Simulation summary

reaction Zr(C2H5)CpCl2* → Zr(C2H4)CpCl2* + H* on Al-terminated D023-ZrAl3(110) | RPBE//rev-vdW-DF2 (remark: a bond is so stretched that an adsorbate may be little more than its pieces; the barrier may be too low, as DFT didn't follow the whole path; the barrier may be far too high, as the path may not begin at the reactant's lowest pose) | E<sub>a</sub> from the adsorbed reactant 0.97 eV
alpha-quartz SiO2 (P3221), Ga on Si's site next to Sn on Si's site, charge 0, spin 1/2, about C1 symmetry | HSE06 | total gallium spin population -0.01 electrons | total oxygen spin population 1.02 electrons | total silicon spin population 0.00 electrons | total tin spin population -0.01 electrons
Ti–O bond cleavage in Ti(OH)<sub>3</sub>-OTi(OH)<sub>3</sub> (a cluster model of TiO<sub>2</sub>) by OH⁻ in aqueous solution, no added explicit water, 1 mol L⁻¹ etchant, hydrolytic cleavage path | B3LYP-D4/C-PCM (remark: this method missed its lab check; the metal has fewer neighbors than in many solids, so may react far more easily than its film; the metal may hold too few waters; with so few waters the barrier may be far off; ωB97M-V's barriers on metals are below measured ones; forms with a further bridge, which can be much lower, were left out) | free energy difference at 25 °C between the two points that fix the ωB97M-V barrier (upper minus lower) 35.6 kJ/mol
aqueous oxidation of the Si-Si bond of SiF-Si across the dimer of a nine-atom cage cut from Si(100) and capped with H (a cluster model of silicon) by HO2⁻, 1 M etchant, +3 explicit H2O, multi-step oxidation | ωB97M-V/SMD//B3LYP-D4 (remark: this method missed its lab check) | ΔE<sub>elec</sub> of the intermediate (adduct) vs. separated reactants -78.5 kJ/mol | ΔE(TS2) relative to separated reactants, Si-O formation with Si-Si and O-O cleavage and H transfer -52.8 kJ/mol
unpassivated (010) face of β-Ga<sub>2</sub>O<sub>3</sub>, ordered monolayer of the amine C4H11N (R-NH2 → RNH2*, R = butyl), Γ = 4.37 molecules nm⁻², 3/cell | BEEF-vdW on rev-vdW-DF2 geometries (remark: not checked against measurements; the uncoated surface has a lower, rebuilt form; includes a rearrangement of the surface) | per-molecule reaction energy ΔE<sub>r</sub> (from the uncoated surface and gaseous reactant, ΔE<sub>r</sub> < 0 favorable) -1.48 eV
single Ir adatom on monolayer MoSe<sub>2</sub> | transition-state theory on HSE06//r2SCAN+rVV10 with r2SCAN+rVV10's prefactor (remark: the same calculation in r2SCAN+rVV10 missed its lab check on barriers) | hopping rate per path in the easiest direction at 25 °C 3.7e-06 s⁻¹ | hopping rate per path in the easiest direction at 100 °C 0.018 s⁻¹ | hopping rate per path in the easiest direction at 250 °C 290 s⁻¹ | hopping rate per path in the easiest direction at 400 °C 63000 s⁻¹
indium zinc oxide (amorphous, 1 In per 1 Zn), O atom (bonded to 2 In and 1 Zn; to 2 In and 2 Zn without the defect; 2.83 Å from the defect) at an O vacancy holding one H (charge +1; as H on metal; the missing O was bonded to 3 In and 1 Zn; nearest metals Zn at 1.8 Å, In at 2.2 Å, In at 2.3 Å, In at 2.8 Å and In at 2.9 Å) | r²SCAN (remark: such values missed their lab check; a learned potential made the glass) | ¹⁷O quadrupole coupling C_Q (eQV_zz/h) -4.78 MHz | EFG tensor asymmetry 0.86
lone zirconium adatom on suspended monolayer 1H-MoSe<sub>2</sub> with one Mo vacancy and its entire first Se coordination shell of six atoms also vacant, where the adatom comes to rest | r2SCAN+rVV10 (remark: this method missed its lab check) | d<sub>⊥</sub> from the sheet mid-plane 0.01 angstrom
amorphous In-Ga-Zn oxide (In:Ga:Zn = 3:2:1), O atom (neighbours Ga at 1.93 Å (which has 4 O), Ga at 2.00 Å (5 O), In at 2.17 Å (5 O), In at 2.46 Å (5 O)), defect-free, quenched sample 8, 1 eV broadening, energy scale calibrated to ZnO's measured peak | r2SCAN with a full core hole (remark: such values missed their lab check; a learned potential made the glass) | O K-edge absorption onset at a cross section of 0.25 Mb 532.65 eV | E<sub>centroid</sub> (O K-edge XAS, 528–548 eV) 538.22 eV | O K-edge XAS peak position (1st of 3 peaks) 534.5 eV | O K-edge photoabsorption peak location (no. 2 of 3) 537.7 eV | E<sub>peak</sub> (O K-edge absorption, peak 3 of 3) 546.8 eV
H<sub>2</sub>O<sub>2</sub>* dissociation to 2 OH* on the Rh(111) surface covered with 3.0 CH<sub>2</sub>CHCH<sub>2</sub> per nm², supercell area of 1.01 nm² | harmonic transition-state theory on r2SCAN+rVV10//rev-vdW-DF2 (remark: the same calculation in rev-vdW-DF2 missed its lab check on clean surfaces' barriers; any barrier to entering the layer is left out; the slab's lower magnetic state isn't used) | log10 of the reactive sticking probability at 300 °C, assuming no blocking by the layer 0.0
amorphous InGaZnO<sub>4</sub> with a surface OH density of 6.9 nm⁻², band of the O-H stretch of weakly hydrogen-bonded OH bonded to In and Zn (one mode per cell) at the reacting site after the step O-H* + O-SiH2(NHtBu)* → (O)2SiH2* + tBuNH2 (earlier: SiH2(NHtBu)2 binds at O-H and loses NHtBu as tBuNH2), 1.2 nm² surface cell | rev-vdW-DF2 (remark: one small patch, and a learned potential made the glass; the product may have lower forms) | bond length averaged over the stretching bonds 0.981 angstrom
CuAu-type GaInAs<sub>2</sub>, Be on the Ga site next to an interstitial H atom (Be<sub>Ga</sub>–H<sub>i</sub>), In/Ga ordered on alternating (001) planes (real alloy mostly random), charge state 0, Cs symmetry | HSE06 at r2SCAN's lattice (remark: the cell may be too small) | length of the H–As bond at the defect center in a supercell of 64 lattice sites with single-k-point sampling 1.529 angstrom | length of the Be–H bond at the defect center in a supercell of 64 lattice sites with single-k-point sampling 1.913 angstrom
HfZrO4 (Pc), C on O's site next to W on Hf's site, polar orthorhombic phase, Hf and Zr in alternate (001) planes, charge +1, spin 1/2, on the O site with 2 Hf and 1 Zr at a mean 2.11 Å, about C1 symmetry, nucleus: O with 2 Hf at 2.03 to 2.17 Å and 1 Zr at 2.15 Å, 2.7 Å from the atom with the most spin | PBEsol on HSE06 geometries (remark: this charge is never the stable one) | isotropic hyperfine parameter a for ¹⁷O -7.84 MHz | ¹⁷O dipolar hyperfine coupling T (A∥ = a<sub>iso</sub> + 2T) -4.56 MHz | ¹⁷O quadrupole coupling constant 1.55 MHz | atomic spin population (Voronoi partitioning) 0.029 electrons
SiO<sub>2</sub> film on the Si(110) substrate, Si atom (bonded to 1 O at 1.62 Å and 3 Si at 2.33 to 2.34 Å; bonded to the added O; 9.0 Å into the Si from the interface) at interstitial O (charge 0; 7.9 Å into the Si from the interface) in a stack | PBEsol ΔSCF on HSE06 geometries (remark: atoms' shifts narrowly missed their lab check; one small model of the interface; the frozen core made Si's shifts 12% too large in test molecules) | Si 2p core-level shift relative to the same atom in the defect-free structure 0.52 eV | Si 2p ΔBE, initial-state part (with defect minus without, same atom) 0.23 eV | final-state component of the Si 2p CLS vs. the same atom in the defect-free cell 0.29 eV
monoclinic ZrO<sub>2</sub> (P2<sub>1</sub>/c, No. 14), S on the O site (S<sub>O</sub>), charge -1, spin 1/2, on the O site with 3 Zr at a mean 2.09 Å, about C1 symmetry, nucleus: S with 4 Zr at 2.39 to 3.07 Å and 2 O at 2.69 to 2.72 Å, part of the defect, 2.42 Å from the atom with the most spin | DD-PBE0 on HSE06 geometries (remark: the isotropic part lacks core polarization) | isotropic component of the sulfur-33 hyperfine interaction -3.69 MHz | uniaxial hyperfine constant (A∥ − a)/2 of sulfur-33 -0.18 MHz
Ru (P6<sub>3</sub>/mmc, No. 194), ordered alloy with cobalt at a site fraction x = 1/16 on the ruthenium sublattice, electrically neutral P-6m2 cell of Ru<sub>15</sub>Co, tensile test along [0001], fully relaxed apart from the imposed strain | PBEsol (remark: may be of another magnetic state) | true axial stress σ<sub>t</sub> under 12.2% tensile strain 42.3 GPa | true axial stress σ<sub>t</sub> under 12.5% tensile strain 42.2 GPa | true axial stress σ<sub>t</sub> under 12.8% tensile strain 42.0 GPa | true axial stress σ<sub>t</sub> under 13.1% tensile strain 41.8 GPa | true axial stress σ<sub>t</sub> under 13.8% tensile strain 41.4 GPa | true axial stress σ<sub>t</sub> under 15% tensile strain 40.4 GPa